DFT results

Compound	Space group	Functional	Remark	Result
NaCl (100) [Fm-3m] on AgIn$_{5}$Se$_{8}$ (001) [P-42m]	-	r²SCAN+rVV10	-	work of separation 0.329 J/m²; shortest distance across 2.90 Å; interface dipole -0.446 eV
film of AlN (10-10) [P6$_{3}$mc] on SrMg$_{2}$Bi$_{2}$ (10-11) [P-3m1]	-	r²SCAN+rVV10 with HSE06 band edges	-	valence offset (film less substrate) -2.80 eV; conduction offset (film less substrate) 2.28 eV
film of BiOCl (001) [P4/nmm] on PbCl$_{2}$ (100) [Pnma]	-	r²SCAN+rVV10 with HSE06 band edges	-	valence offset (film less substrate) 0.103 eV; conduction offset (film less substrate) -0.792 eV
RuO$_{2}$ (110) [P4$_{2}$/mnm] on YGe$_{3}$ (010) [Cmcm]	-	r²SCAN+rVV10	-	work of separation 3.47 J/m²; shortest distance across 2.14 Å; contact potential 2.77 eV
Co$_{2}$FeAl (110) [Fm-3m] on Sr$_{2}$Ta$_{2}$O$_{7}$ (010) [Cmcm]	-	r²SCAN+rVV10	this method failed a lab check: work of separation	work of separation 0.769 J/m²
YZn (100) [Pm-3m] on CaTiO$_{3}$ (010) [Pnma]	-	r²SCAN+rVV10	this method failed a lab check: work of separation	work of separation 2.56 J/m²
P-3m1 Ta2C(10-10) on Fm-3m CdO(100)	-	r²SCAN+rVV10	-	shortest distance across 2.00 Å; interface dipole 0.251 eV
LaNi$_{2}$ (110) [Fd-3m] on AlSb (110) [F-43m]	-	r²SCAN+rVV10	-	shortest distance across 2.31 Å; interface dipole -1.67 eV
film of TiO$_{2}$ (100) [P4$_{2}$/mnm] on AlNbO$_{4}$ (20-1) [C2/m]	-	r²SCAN+rVV10 with HSE06 band edges	-	valence offset (film less substrate) -0.902 eV; conduction offset (film less substrate) -2.64 eV
Ti$_{2}$AlN (0001) [P6$_{3}$/mmc] on MgO (100) [Fm-3m]	-	r²SCAN+rVV10	this method failed a lab check: work of separation	work of separation 0.829 J/m²
film of MgO (100) [Fm-3m] on AlAs (110) [F-43m]	-	r²SCAN+rVV10 with HSE06 band edges	-	valence offset (film less substrate) -2.74 eV; conduction offset (film less substrate) 1.97 eV
Ca$_{2}$HfZrO$_{6}$	P4$_{2}$/n, tetragonal	r2SCAN	-	energy of formation -3.59 eV/atom